DFT results

HSE06 gives Nb5Ge3 in I4/mcm (at 10 GPa) a density of states within about 0.4 eV of the Fermi energy of 0.330 states/eV per atom.

HSE06 predicts that L12 YTl<sub>3</sub> (fixed UTl<sub>3</sub> cell) has a density of states within about 0.4 eV of the Fermi energy of 0.303 states/eV per atom.

PBEsol predicts that Fe5MnNi6 in Immm has a density of states within about 0.4 eV of the Fermi energy of 1.006 states/eV per atom, a spin polarisation in the vicinity of the Fermi level of -2.74 % and a largest local magnetic moment (spin contribution) of 2.621 μ_B.

PBEsol gives VGa4 in Im-3m a density of states within about 0.4 eV of the Fermi energy of 0.840 states/eV per atom, a spin polarisation in the vicinity of the Fermi level of -16.43 % and a largest local magnetic moment (spin contribution) of 0.469 μ_B.

r2SCAN+rVV10 predicts that Hf4ZrTi3O4 in Cm has a density of states within about 0.4 eV of the Fermi energy of 0.308 states/eV per atom.

LDA (VWN) gives Re<sub>3</sub>FeCo<sub>4</sub> in I4/mmm a density of states within about 0.4 eV of the Fermi energy of 1.111 states/eV per atom and a largest local magnetic moment (spin contribution) of 1.627 μ_B.

LDA gives U<sub>2</sub>Ni<sub>3</sub>Al in P6<sub>3</sub>/mmc (+2.4% [11-20] uniaxial strain, lateral dimensions fixed) a density of states within about 0.4 eV of the Fermi energy of 1.934 states/eV per atom, a spin polarisation in the vicinity of the Fermi level of 14.81 % and a largest local magnetic moment (spin contribution) of 0.706 μ_B.

PBEsol gives Sc<sub>2</sub>Co<sub>2</sub>Ge<sub>3</sub> in Cmcm a density of states within about 0.4 eV of the Fermi energy of 0.708 states/eV per atom.

LDA predicts that Pt<sub>4</sub>ZrSTe<sub>9</sub> in Cm has a density of states within about 0.4 eV of the Fermi energy of 0.303 states/eV per atom.

rev-vdW-DF2 predicts that TiMo3Se6Te2 in Imm2 (at 8 GPa) has a density of states within about 0.4 eV of the Fermi energy of 0.413 states/eV per atom.

MS-PBEl gives Nb<sub>6</sub>MoRu in Cmmm a density of states within about 0.4 eV of the Fermi energy of 0.736 states/eV per atom.

r2SCAN predicts that La2PdPtAl2N2 in P21/m has a density of states within about 0.4 eV of the Fermi energy of 0.334 states/eV per atom.

r2SCAN+D3(BJ) predicts that BaSbTe<sub>2</sub>F in P2<sub>1</sub>/c (fixed BaSbSe<sub>2</sub>F cell) has a density of states within about 0.4 eV of the Fermi energy of 0.229 states/eV per atom.

r2SCAN gives PdPtAu<sub>7</sub> in P-31m a density of states within about 0.4 eV of the Fermi energy of 0.372 states/eV per atom.

r2SCAN predicts that Ta<sub>3</sub>WAl<sub>12</sub> in Immm ((001) biaxial strain, ε = +3%) has a density of states within about 0.4 eV of the Fermi energy of 0.275 states/eV per atom and a mean in-plane normal stress in the tension-positive convention of 9.631 GPa.

optPBE-vdW gives Ti<sub>2</sub>NbNi<sub>3</sub>Cu<sub>3</sub>Al<sub>3</sub> in Imm2 a density of states within about 0.4 eV of the Fermi energy of 0.393 states/eV per atom.

PBEsol gives AuCu<sub>2</sub>GaTe<sub>4</sub> in Amm2 a density of states within about 0.4 eV of the Fermi energy of 0.423 states/eV per atom.

r2SCAN predicts that Nb<sub>2</sub>MoAl<sub>12</sub> in Cm (+0.5% strain applied along the [010] axis) has a density of states within about 0.4 eV of the Fermi energy of 0.418 states/eV per atom, a total energy per atom referenced to zero strain of 0.211 meV/atom and a stress along the uniaxial loading direction (positive for tension) of 0.965 GPa.

r2SCAN gives Pt<sub>2</sub>NiAgCo<sub>8</sub> in P2/m (-2% strain applied along the [010] axis) a density of states within about 0.4 eV of the Fermi energy of 0.708 states/eV per atom, a spin polarisation in the vicinity of the Fermi level of -62.67 %, a largest local magnetic moment (spin contribution) of 2.117 μ_B, a total energy per atom referenced to zero strain of 0.978 meV/atom and a stress along the uniaxial loading direction (positive for tension) of -1.244 GPa.

HISS predicts that NpAlGa in P6/mmm (+3.6% biaxial strain in the (0001) plane, other dimensions held) has a density of states within about 0.4 eV of the Fermi energy of 0.526 states/eV per atom, a spin polarisation in the vicinity of the Fermi level of 23.44 % and a largest local magnetic moment (spin contribution) of 3.801 μ_B.

PBEsol gives CoAuCuBi3 in P-3m1 (-2.4% biaxial strain in the (11-20) plane, other dimensions held) a density of states within about 0.4 eV of the Fermi energy of 0.605 states/eV per atom, a total energy per atom referenced to zero strain of 17.51 meV/atom and a mean in-plane normal stress in the tension-positive convention of -5.669 GPa.

r2SCAN+SOC predicts that Sr<sub>2</sub>Cu<sub>2</sub>O<sub>5</sub> in Pbam (+2.4% [100] uniaxial strain, lateral dimensions fixed) has a density of states within about 0.4 eV of the Fermi energy of 0.485 states/eV per atom.

PBEsol gives Ta<sub>12</sub>NiRh<sub>3</sub> in Fm-3 a density of states within about 0.4 eV of the Fermi energy of 0.751 states/eV per atom.

r2SCAN predicts that HfTi<sub>2</sub>PdNi<sub>3</sub>As<sub>4</sub> in Pm has a density of states within about 0.4 eV of the Fermi energy of 0.361 states/eV per atom, a shear modulus (VRH average) of 65.74 GPa, a Young's modulus (Voigt–Reuss–Hill average) of 171.6 GPa, a Voigt-Reuss-Hill Poisson ratio ν<sub>VRH</sub> of 0.305, an aggregate compressional wave velocity V<sub>P</sub> of 5.306 km s⁻¹ and an isotropic aggregate V<sub>S</sub> of 2.811 km s⁻¹.